First-principles data

| formula | space group | functional | remark | result |
|---|---|---|---|---|
| PrIn7Se20 | Cm | r2SCAN+rVV10 | 4f moments left out | net magnetic moment μ 0.0 μB per atom |
| monoclinic Bi$_{3}$CaO$_{6}$ | C2/c | HSE06 | - | calculated direct band gap 2.14 eV |
| rhombohedral Zr$_{7}$Sr$_{2}$O$_{16}$ | R-3 | r2SCANh | - | E$_{f}$ -3.7 eV atom⁻¹ |
| trigonal TaSeS | P3m1 | r2SCAN+rVV10 | - | rigidity modulus 32 GPa; Young's modulus E 79 GPa |